First-principles data

rocksalt hafnium(III) nitride (Fm-3m), (001) face, 4.5 Å slab / AM05 / calculated band gap: 0.00 eV [lab value: bulk HfN (Fm-3m): band gap 0 eV (a metal, no gap)]
MoGeSi (Pnma) / PBE / density of states within about 0.4 eV of the Fermi level: 0.120 states/eV per atom
indium gallium aluminum phosphide (InGaAlP3) (C222_1), (110) face, 10.6 Å slab / PBEsol / surface energy: 1.32 J/m2
scandium indium aluminum nitride (ScInAlN3) (P3m1) / PBE / electron effective mass: 0.54 m_e
Sc5N4P (I4/m), (001) face, 9.5 Å slab / PBEsol (remark: doubtful) / density of states within about 0.2 eV of the Fermi level: 0.023 states/eV per atom
PdPtGeSi (Cm) / r2SCAN / density of states within about 0.4 eV of the Fermi level: 0.245 states/eV per atom
2H-tungsten(IV) telluride / HSE06@PBE (remark: doubtful: the step to a band edge, which was taken from another method's bands, may not hold here) / calculated smallest direct gap: 1.442 eV
Sb2TeSe2, sheet / PBE+D3 / electron affinity: 4.34 eV
B2S2Te (I4_1md), Sb_S, site fraction 1/12 / LDA (remark: doubtful) / net spin moment of the cell: 0.138 μB / largest spin moment on one atom: 0.035 μB
InTe (indium(II) telluride) (C2/m), (010) face, 6.7 Å slab / HSE06 (remark: doubtful: the step to a band edge, which was taken from another method's bands, may not hold here) / electron affinity: 4.58 eV
scandium aluminum nitride (ScAlN2) (P4/mmm) / r2SCAN / calculated band gap: 1.13 eV
alpha-molybdenum diboride (P6/mmm), (10-11) face, 8.2 Å slab / r2SCAN / surface energy: 1.03 J/m2
In6Te2SSe3, 2D sheet / PBE / mean distance to the nearest neighbour: 2.678 Å / height between the outermost atoms: 5.578 Å / lattice constant a: 7.192 Å / mean distance from Te to its 3 nearest neighbours: 2.859 Å / mean distance from S to its 3 nearest neighbours: 2.554 Å
cubic SrTiO3 (Pm-3m), neutral Li interstitial, 40-atom cell, from the pure elements / MS2 (remark: doubtful: it includes the strain energy of another functional's geometry) / formation energy: 1.20 eV
InAlO3 (R3c) / PBEsol / electron effective mass: 0.28 m_e
ZrTi4N5 (I4/m), (001) surface, 6.4 Å film / PW91 (remark: doubtful: it includes the strain energy of another functional's geometry) / surface energy: 1.26 J/m2
SrCaZr2Al8 (Cm), neutral Al interstitial, 36-atom cell / LDA / density of states within about 0.4 eV of the Fermi level: 0.428 states/eV per atom
titanium tungsten silicide (Ti2WSi6) (C222), (001) face, 6.5 Å slab / PBEsol / density of states within about 0.2 eV of the Fermi level: 0.869 states/eV per atom
zinc-blende FeN (F-43m) / PBEsol / density of states within about 0.2 eV of the Fermi level: 0.643 states/eV per atom / mean Fermi velocity: 3.715 10⁵ m/s
InAlS3 (Cm) / PET-OMAD-S (machine-learned potential) / formation energy: -0.79 eV/atom
mercury zinc selenide (Hg4ZnSe5) (Cm), neutral v_Se (site 2 of 5), supercell size: 30 atoms, reference: pure elements / PBEsol / formation energy: 1.52 eV
TaB2 (tantalum diboride), thin (11-20)-oriented layer, thickness ≈ 9 Å / r2SCAN / work function: 4.71 eV
intermetallic CrCo (P4/mmm), (110) face, 5.2 Å slab / MEAM (force field) / surface energy: 1.97 J/m2
yttrium aluminum silicide (Y2AlSi2) (Immm), (100) face, 4.1 Å slab / PBEsol / surface energy: 1.46 J/m2